Simulation summary

ordered Si₀.₅Ge₀.₅ (No. 166), (0001)-oriented surface, H-terminated 12.8 Å slab by WC (remark: doubtful: it includes the strain energy of another functional's geometry) => surface energy γ relative to the bulk crystal and gas-phase H₂ 0.207 J/m^2